When Mn$_3$B$_4$ (space group Immm) is calculated with revPBE+D3, the E$_{form}$ is -0.50 eV per atom. Experiment gives it a formation enthalpy of -236.4 kJ/mol (orthorhombic, 298 K).

When Cs2CO3 (space group P21/c) is calculated with r2SCAN+rVV10 (remark: it relaxed far from the starting structure), the E$_{form}$ is -1.94 eV per atom. In the lab, it shows a formation enthalpy of -1119 kJ/mol (298 K).

We ran r2SCAN on NaLiHSiB3O8 (space group P21/c) and found that its E$_{form}$ is -2.51 eV per atom.

We ran HSE06 on SiS2-type beryllium dibromide and found that its E$_{form}$ is -1.16 eV per atom. Measurements on it find a formation enthalpy of -88.4 kcal/mol, or -1.28 eV/atom (298 K).